pavonite (AgBi3S5), Cd on the Bi site (site 1 of 3), substitution level 1/18 by DFT-r2SCAN (remark: doubtful) -> energy of substitution -0.2 eV
PbSnS2 (P-1), Sb substituting for Sn, 1 in 8 by DFT-r2SCAN (remark: doubtful: the cells may differ in a second way, such as a distortion that only some of them made, so their differences needn't come from the stated change) -> a-axis length 4.227 Å, b lattice parameter 7.375 Å, c lattice constant 7.179 Å, doped-site bond distance d_avg, averaged over the 6 nearest neighbours 2.877 Å, volumetric strain based on volume per atom 2.989 %